Calculated properties

Ba2Ag2C3S3 (R-3m) was studied in r²SCAN+rVV10, where its E_f equals -0.97 eV/atom. Within r²SCAN, TaRe (#221) is found to have an E_f of -0.51 eV/atom. Ta5B12 (#71) (no spin) was studied in PBE, where its E_f equals -0.66 eV/atom. B2CO (#119) was studied in r²SCAN, where its E_f equals -0.90 eV/atom.